## product complex of the gas-phase ligand exchange Ti(CH3CH(CH3)O)4 + Al(CH3)3 → Ti(CH3CH(CH3)O)3(CH3) + Al(CH3CH(CH3)O)(CH3)2, spin multiplicity 1
ωB97X-D3(BJ) results
entropy difference ΔS vs. free reactants (298 K, 1 bar): -220.8 J/(mol K)
length of the additional O-Al bond between the two reactants: 1.84 Å
MBO of the extra O–Al bond between the two reactants: 0.58
q_Hirshfeld (first reactant fragment): 0.15 e

## reaction Ta(cyclo[CCHCHCHCH])(Cp)* → Ta(Cp)* + cyclo[CCHCHCHCH]* on Si-terminated TaSi2(10-12)
harmonic transition-state theory on r2SCAN+rVV10//rev-vdW-DF2 results
remark: the same calculation in rev-vdW-DF2 missed its lab check on barriers; an adsorbate's ring lies on the surface, and has nearly left its metal
log10(kf/s⁻¹) at 200 °C: 2.4
log10(kf/s⁻¹) at 300 °C: 4.3
log10(kf/s⁻¹) at 400 °C: 5.7

## Si(CH3)(OH)2–CH3 + F⁻(aq) (Si–C cleavage, low-k OSG cluster model), plus 3 explicit H2O, etchant conc. 1 M, proceeding associatively
ωB97M-V/C-PCM//B3LYP-D4 results
remark: this method missed its lab check
Gibbs free energy of the reactant complex relative to the separated reactants at 25 °C: 16.6 kJ/mol
G(TS1) − G(separated reactants) for Si–F formation at 25 °C: 75.5 kJ/mol
ΔG of the adduct intermediate with respect to the separate reactants at 25 °C: 56.2 kJ/mol
G(TS2) − ΣG(isolated reactants) for Si–C bond breaking with H transfer at 25 °C: 160.0 kJ/mol
G_rel of the product complex (25 °C, reference: infinitely separated reactants): -65.0 kJ/mol

## SiCl2(ads) → SiCl(ads) + Cl(ads) on Mo3Si(110) (Si termination, Si precoverage 14.8 nm⁻²), A = 1.35 nm²
harmonic transition-state theory on optB88-vdW//rev-vdW-DF2 results
remark: the same calculation in rev-vdW-DF2 missed its lab check on clean surfaces' barriers; the layer has a lower arrangement that the search missed
log10 of the reactive uptake coefficient per gas-surface collision at T = 300 °C: 0.0

## N on Si's site near the interface of pseudomorphic Si0.75Ge0.25 on Si(001), 7.2 Å into the Si from interface 1
HSE06 results
remark: one site in one model; this method missed its lab check
+1/0 CTL relative to the Si0.75Ge0.25 VBM: 0.19 eV
0/-1 CTL relative to the Si0.75Ge0.25 VBM: 0.63 eV

## monoclinic hafnium oxide, Mg-on-Hf substitution paired with a S-on-O substitution, lowest-energy configuration for each charge state
DD-r2SCAN results
remark: its two charges lie on unlike sites or axes; not checked against measurements
trap level Et − Ev (0/-2): 2.98 eV
pressure coefficient of ε(0/-2) − EV: -6 meV/GPa
pressure coefficient of the (0/-2) transition level relative to the conduction band, as depth below the CBM: 13 meV/GPa

## hydrolysis of the Ti–O bond in the TiO2 cluster model Ti(OH)3-OTi(OH)3 by H2O in aqueous solution, hydrolysis pathway, in pure water, 2 extra water molecules treated explicitly
r2SCAN-D4/SMD//B3LYP-D4 results
remark: this method missed its lab check; includes the metal's uptake of water; the metal may hold too few waters; forms with a further bridge, which can be much lower, were left out
Gibbs free energy of the reactant complex relative to the separated reactants at 25 °C: -1.5 kJ/mol
free energy change from the separate reactants to the Ti-O bond-breaking transition state at 25 °C: 33.8 kJ/mol
G_rel of the product complex (25 °C, reference: infinitely separated reactants): 27.1 kJ/mol

## ferroelectric Pca21-phase ZrO2 with uncompensated V_O (1.56% of O sites), biaxially strained (0%) (001) film, Zr32O63 cell, single-domain reversal with O anions crossing the cation planes, through the Pbcm structure
r2SCAN+rVV10 results
remark: not checked against measurements
energy barrier to polarisation reversal, ΔEb: 121.4 meV per formula unit
ΔE between final and initial polarization states, E_final − E_initial, with dopants kept on their original sites: 0.0 meV per formula unit
Ps = ΔP/2 along the c axis: 65.4 μC/cm²